Calculated properties

Q: What does r2SCAN meta-GGA give for CeRh2P2 in P4/nmm?
A: The bulk modulus is 162 GPa.

Q: What does r²SCAN+rVV10 give for Tl5InTe3 in No. 157?
A: The computed energy band gap is 0.0 eV.